Simulation summary

amorphous Ga-Zn oxide (Ga:Zn = 5:1), Ga atom (bonded to 4 O at 1.82 to 1.90 Å), defect-free, quenched sample 8 by DFT-r2SCAN (remark: such values missed their lab check; a learned potential made the glass) => ⁷¹Ga quadrupolar coupling constant C_Q 8.7 MHz, electric field gradient asymmetry parameter 0.55
a-InGaO (In:Ga = 1:5), Ga atom (bonded to 5 O; 3.84 Å from the defect) at an O vacancy (charge +2; the missing O was bonded to 3 Ga; nearest metals Ga at 1.6 Å, Ga at 2.0 Å, Ga at 2.1 Å, In at 2.9 Å and Ga at 3.6 Å) by DFT-r2SCAN (remark: such values missed their lab check; a learned potential made the glass) => ⁷¹Ga quadrupolar coupling constant C_Q 13.6 MHz, electric field gradient asymmetry parameter 0.68
amorphous Ga2O3, Ga atom (bonded to 4 O; 3.62 Å from the defect) at an O vacancy (charge 0; the missing O was bonded to 3 Ga; nearest metals Ga at 1.4 Å, Ga at 1.7 Å, Ga at 2.3 Å, Ga at 3.0 Å and Ga at 3.6 Å) by LAK on r2SCAN geometries (remark: such values missed their lab check; a learned potential made the glass) => ⁷¹Ga quadrupolar coupling constant C_Q -21.0 MHz
a-In–Ga–Zn–O with cation ratio In:Ga:Zn = 1:2:1, Ga atom (with a share of the trapped electrons; neighbours O at 1.87, 1.90 and 1.98 Å; nearest metal In at 2.66 Å; 1.6 Å from the defect) at an O vacancy (charge 0; the missing O was bonded to 1 In and 2 Ga; nearest metals Ga at 1.6 Å, In at 1.9 Å, Ga at 2.4 Å, Zn at 2.8 Å and In at 3.6 Å) by HSE06 on r2SCAN geometries (remark: such values missed their lab check; a learned potential made the glass) => ⁷¹Ga quadrupolar coupling constant C_Q 22.4 MHz, electric field gradient asymmetry parameter 0.73